Calculations on one additional N atom incorporated in an amorphous WN matrix (mean over cells, at the most stable site) with r²SCAN (remark: a learned potential made the glass) yield a distance from N to the nearest host atom of 2.00 Å and a coordination number of N of 4.3. Calculations on one additional N atom incorporated in an amorphous Ru50Ta50 matrix (mean over cells, at the most stable site) with r²SCAN (remark: a learned potential made the glass) yield a distance from N to the nearest host atom of 2.05 Å and a coordination number of N of 5.3. Calculations on one additional N atom incorporated in an amorphous TiSi matrix (mean over cells, at the most stable site) with r²SCAN (remark: a learned potential made the glass) yield a distance from N to the nearest host atom of 1.83 Å and a coordination number of N of 6. With r²SCAN, we obtain for one additional N atom incorporated in an amorphous MoN matrix (mean over cells, at the most stable site) (remark: a most stable site has a host atom moved to another place, and a lower one may have been missed; a learned potential made the glass) a distance from N to the nearest host atom of 1.98 Å and a coordination number of N of 4.